DFT (PBEsol) predicts that Mn diffusion along the Σ9 (221)[1-10] symmetric tilt grain boundary in fcc Cu (remark: the same calculation in r2SCAN missed its lab check) has an Em of the Mn–vacancy complex on Cu sites, ∥ [11̄0] of 0.73 eV and an Em of the Mn–vacancy complex on Cu sites, ∥ [114̄] of 0.77 eV.